1. CoTe (space group P4/nmm): r²SCAN DOS within ~0.4 eV of EF 0.835 states/eV per atom
2. Ti3Au4Al (space group I4/mmm), (1 0 0)-oriented surface, 4.4 Å film: GGA-PBEsol E_surf 1.54 J/m^2
3. CaMg2PBi (space group P3m1): HSE formation energy per atom -0.81 eV per atom
4. MgCN2 (space group P6_3/mmc), Au_Mg defect, 1 in 18: r²SCAN length of lattice vector a 3.274 Å, lattice parameter c 9.440 Å, average of the 6 shortest interatomic distances from the doping site 2.367 Å, volume change per atom 1.209 %